First-principles data

Crystal & Symmetry & System & Method & Remark & Result \\
\hline
amorphous Si$_2$N$_2$O surface terminated with 1.7 NH$_2$, 3.4 OH and 3.4 NH groups per nm² & - & reaction N-H* + Ru(tmm)(CO)3 → N-Ru(CO)3(tmm·H)* (Ru(tmm)(CO)3 = tricarbonyl(trimethylenemethane)ruthenium), 1.18 nm² surface unit cell & rev-vdW-DF2//r²SCAN+rVV10 & r2SCAN+rVV10 missed its lab check on barriers; a lower path may exist; its edge-sharing tetrahedra may be unusually reactive; one patch of a glass that a learned potential made; the slab has a lower form & surface reaction barrier starting from the adsorbed state 1.47 eV; transition-state energy referenced to the reactants at infinite separation 0.83 eV \\
the reaction Ti(NH2)I3* → Ti(NH2)I2* + I* on N/Ti-terminated TiN(100) & - & - & RPBE//rev-vdW-DF2 & no saddle was found on the path & maximum energy along the proposed reaction path, relative to the adsorbed reactant 0.52 eV \\
amorphous HfO2 with 6.7 OH per nm² & - & N atom (bonded to 2 H and C, and to Hf of the surface) of intact adsorbed BuNH2, coverage 0.84 per nm² & r²SCAN+rVV10 & one small patch, and a learned potential made the glass & nitrogen–hydrogen bond length 1.02 angstrom; nitrogen–carbon bond length 1.48 angstrom; length of the N-Hf bond to the substrate 2.44 angstrom; height z (z = 0 at the top heavy atom of the adsorbate-free surface) -1.4 angstrom \\
free-standing Hf$_{0.5}$Zr$_{0.5}$O$_2$ slab (parent phase: polar orthorhombic Pca21, orientation: (111), cation layers: 5) & - & P ∥ c, alternating Hf/Zr planes, 1 H$_2$O(ads)/45 Å² on each face & one-shot HSE06 on r²SCAN+rVV10 orbitals and geometries & not checked against measurements & ΔE$_{bulk}$ of the parent phase relative to the m-phase (P21/c) 66.1 meV per cation \\
clean (111) facet of Cu & - & reaction Si2Cl6 → Si(SiCl3)Cl2* + Cl* at a full inhibitor layer of butanethiol (bound by BuSH → C4H9S* + ½ H2; 6.1 per nm²), less one molecule per cell,, 1.48 nm² supercell, gas pressure 10 Pa & transition-state theory on optB88-vdW//r²SCAN+rVV10 & not checked against measurements; with estimated vibrations & base-10 logarithm of the unimolecular rate constant from the adsorbed state in s⁻¹ at 400 °C 1.8 \\
cubic Sc$_2$O$_3$ & - & point defect $\mathrm{Al_{i}}$, at the chemical-potential limit giving the lowest formation energy, Δμ(Al) = -0.14 eV (elemental reference) & r²SCAN with HSE06 band edges & a lower state may be missing; not checked against measurements & charge-state +1 formation energy (E$_F$ at the VB maximum) 0.53 eV; charge-state 0 formation energy (E$_F$ at the VB maximum) 5.08 eV; charge-state -1 formation energy (E$_F$ at the VB maximum) 10.95 eV \\
W & Im-3m, No. 229 & point defect $\mathrm{Os_{W}}$ & LAK + defect scattering theory & - & residual resistivity increase per at.% of defects, dilute limit 3.79 μΩ cm per at.% \\
HF-mediated Ge–Si bond scission in the SiGe model cluster GeH$_2$(OH)-SiH$_3$ in water & - & microsolvated by 3 extra waters, 1 mol/L etchant, associative route, not the most favorable path found & DLPNO-CCSD(T)/CBS//B3LYP-D4 plus ωB97M-V/SMD solvation & this method missed its lab check; ωB97M-V's barriers for Ge and SiGe are far above those from measured etch rates & largest free energy barrier at 25 °C measured from the reactants or any preceding minimum 175.0 kJ/mol \\
Ti$_3$SiC$_2$ & P6$_3$/mmc, No. 194 & point defect $\mathrm{W_{i}}$ & optB86b-vdW on r²SCAN geometries & not checked against measurements & E$_{sol}$(W) vs. bulk W 2.83 eV \\
diamond cubic Si & Fd-3m & vacancy of Si next to interstitial Cl, net spin 1 μB at charge +2 and 0 μB at charge +1 & r2SCAN & may be a broken-symmetry spin state; one charge would lose its carrier to a band; such values missed their lab check & Franck–Condon relaxation energy in charge state +2 after a vertical transition from charge state +1 0.06 eV; mean number of phonons emitted (Huang–Rhys factor) on relaxing in charge state +2 from the charge +1 geometry 3.0; 1D effective phonon energy ħΩ, charge +2, +2/+1 CCD 18 meV; Franck–Condon relaxation energy in charge state +1 after a vertical transition from charge state +2 0.04 eV; mean number of phonons emitted (Huang–Rhys factor) on relaxing in charge state +1 from the charge +2 geometry 2.6; 1D effective phonon energy ħΩ, charge +1, +2/+1 CCD 17 meV \\
SiOCN glass (H atomic fraction 11%, model stoichiometry Si$_{40}$O$_{40}$N$_{18}$C$_{10}$H$_{14}$) & - & reaction Si-C + NH3 → Si-NH2 + H-C of one molecule with one Si-C bond, lowest value found among bonds of this type & rev-vdW-DF2 on r²SCAN+rVV10 geometries & barely checked against measurements; the glass is a bond-switching model; probably about 0.2 eV too low, to judge by coupled cluster on molecules & energy of the transition state with respect to the separated reactants (free molecule and glass) 0.50 eV \\
gas-phase oxygen transfer RhCp + N2O → RhOCp + N2 & - & - & transition-state theory with Eckart tunneling on PBE0-D3(BJ)//ωB97X-D3(BJ) & the same calculation in ωB97M-V missed its lab check on rates; needs a change of spin, so may be far slower; overstated, as the saddle lies below the reactants & log10 of the high-pressure rate constant k$_∞$ (cm³ molecule⁻¹ s⁻¹) on the triplet potential energy surface at T = 100 °C -10.2; log10 of the high-pressure rate constant k$_∞$ (cm³ molecule⁻¹ s⁻¹) on the triplet potential energy surface at T = 200 °C -10.7; log10 of the high-pressure rate constant k$_∞$ (cm³ molecule⁻¹ s⁻¹) on the triplet potential energy surface at T = 300 °C -11.0; log10 of the high-pressure rate constant k$_∞$ (cm³ molecule⁻¹ s⁻¹) on the triplet potential energy surface at T = 400 °C -11.2 \\